Simulation summary

[the study of adsorption in HSE06 (starting from r2SCAN's structures)] hexagonal Ir3DyB2 (space group P6/mmm, No. 191), (10-11) surface plane: adsorption energy of S by HSE06 = -2.36 eV
[the study of adsorption in HSE06 (starting from r2SCAN's structures)] triclinic Ag9Cu31 (space group P1, No. 1), (001) surface plane: adsorption energy of S by HSE06 = -1.10 eV
[the study of adsorption in HSE06 (starting from r2SCAN's structures)] stannite-type SnCdCu2S4, (102) surface plane: adsorption energy of S by HSE06 = 0.55 eV
[the study of adsorption in HSE06 (starting from r2SCAN's structures)] orthorhombic GaZnAgTe3 (space group C2221, No. 20), (110) surface plane: adsorption energy of S by HSE06 = 0.79 eV
[the study of adsorption in HSE06 (starting from r2SCAN's structures)] L12 PdCu3 (space group Pm-3m), (111) surface: adsorption energy of S by HSE06 = -0.883 eV
[the study of adsorption in HSE06 (starting from r2SCAN+rVV10's structures)] CuAu-ordered GaAlAs2 (space group P-4m2), (112) surface: adsorption energy of S by HSE06 = 0.09 eV
[the study of adsorption in HSE06 (starting from r2SCAN+rVV10's structures)] Sr3AlSb3 (space group Cmce), (001) surface: adsorption energy of S by HSE06 = -0.92 eV
[the study of adsorption in HSE06 (starting from r2SCAN+rVV10's structures)] trigonal Zn5Te4Se (space group P3m1, No. 156), (11-20) surface plane: adsorption energy of S by HSE06 = 0.80 eV
[the study of adsorption in HSE06 (starting from r2SCAN's structures)] β1-AlCu3 (space group Fm-3m, No. 225), (110) surface plane: adsorption energy of S by HSE06 = -1.496 eV
[the study of adsorption in HSE06 (starting from r2SCAN's structures)] orthorhombic PtCuAsS2 (space group Cmc21, No. 36), (130) surface plane: adsorption energy of S by HSE06 = -0.08 eV
[the study of adsorption in HSE06 (starting from r2SCAN+rVV10's structures)] tetragonal Ag3SiTe4 (space group I-42m, No. 121), (001) surface plane: adsorption energy of S by HSE06 = 0.71 eV
[the study of adsorption in HSE06 (starting from r2SCAN's structures)] monoclinic Pd5Ge (space group C2/m, No. 12), (023) surface plane, slab: large: adsorption energy of S by HSE06 = -1.413 eV
[the study of adsorption in HSE06 (starting from r2SCAN's structures)] tetragonal Zr4MgN5 (space group I4/m, No. 87), (310) surface plane: adsorption energy of S by HSE06 = -1.52 eV